Computed values

H4MgZnO4 [C2/m] by PBE+D4 → enthalpy of mixing ΔH_mix from the P-3m1 end members H2ZnO2 and H2MgO2 -9.848 meV/atom